HSE06 on r²SCAN geometries predicts that an O atom (bonded to 1 In and 2 Ga; 2.70 Å from the defect) at an O vacancy (charge 0; the missing O was bonded to 2 In and 1 Ga; nearest metals Ga at 1.8 Å, In at 1.8 Å, In at 2.7 Å, Ga at 2.9 Å and Zn at 3.3 Å) in amorphous InGaZnO4 of low density (5.53 g/cm³) (remark: such values missed their lab check; a learned potential made the glass) has a ¹⁷O quadrupole coupling C_Q (eQV_zz/h) of 5.52 MHz.